First-principles data

* tetragonal silver mercury aluminum selenide AgHg2AlSe4 [I-42m, No. 121]: HSE06 calculated widest gap near the Fermi level 0.952 eV, calculated gap between filled and empty levels 0.952 eV
* tetragonal rubidium gold carbide RbAuC2 [P4/mmm, No. 123], Sr replacing Rb, sublattice concentration 1/8: optB88-vdW (remark: doubtful: it includes the strain energy of another functional's geometry) substitution energy -0.58 eV
* La8Al2Ge [C2/m]: LDA (remark: doubtful: it includes the strain energy of another functional's geometry) formation energy -0.25 eV/atom
* trigonal titanium niobium tungsten nitride Ti3Nb2W2N7 [P3m1, No. 156], Pb replacing W (site 2 of 2), 12.5% Pb-doped: r2SCAN lattice constant a 2.911 Å, lattice constant c 19.67 Å, mean distance from the doped site to its 6 nearest neighbours 2.347 Å, change in volume per atom 1.556 %
* tetragonal magnesium titanium oxide MgTi2O4 [I4_1/amd, No. 141], Pb replacing Ti, sublattice concentration 1/8: PBEsol density of states within about 0.4 eV of the Fermi level 0.489 states/eV per atom, spin polarisation near the Fermi level 2.57 %, net spin moment of the cell 0.664 μB, largest spin moment on one atom 0.126 μB
* In5P2Sb3, slab cut parallel to the (010) plane, ~9 Å thick, indexed on the ordered crystal's axes, outermost In replaced by Ga: BEEF-vdW work function 4.75 eV
* Mo12Ir2PtAl [Pmm2]: LDA density of states within about 0.4 eV of the Fermi level 0.897 states/eV per atom
* hexagonal barium zinc silicide BaZnSi(11-20) surface [P6_3/mmc, No. 194], film 8.6 angstroms in thickness: HSE06 ionization energy 3.17 eV
* Ni3Si4 [C2/m], (001) surface, 13.5 Å film: LDA work function 4.71 eV
* CsKCd2P2 [P-3m1], (11-20) surface, 4.4 Å film: HSE06 calculated smallest direct gap 1.555 eV
* tetragonal InSb2O4Br [P4/mmm, No. 123], neutral Sb on the In site, 32-atom host supercell, chemical potentials taken from the elemental phases: r2SCAN+rVV10 formation energy 2.50 eV
* monoclinic intermetallic PtAu3 [C2/m, No. 12], neutral interstitial H atom, 32-atom host supercell: r2SCAN+SOC density of states within about 0.4 eV of the Fermi level 0.274 states/eV per atom